DFT results

RPBE gives the WCoP (112̄1) surface in P6̄2m an adsorption energy of atomic nitrogen at the GGA-RPBE level of -1.33 eV.